First-principles data

r2SCAN+rVV10 predicts that one Ne atom in glassy TiO2 (at one cell's lowest site, centred 2.27 Å from the nearest atom of the undisturbed glass, closest contact Ne to O 2.43 Å) (remark: not checked against measurements; a learned potential made the glass) has a solution energy (from the free gas, negative if bound) of 0.21 eV and a zero-point correction to the solution energy of 0.03 eV. HSE06 on r2SCAN geometries predicts that an extra Tl atom in amorphous InGaZnO4 (charge +1, Fermi level at mid-gap, mean over cells' lowest sites) (remark: not checked against measurements; a learned potential made the glass; charge or spin leaves the guest in some cells; an electronic state is unsure) has a solution energy (against a free Tl atom) of -2.40 eV.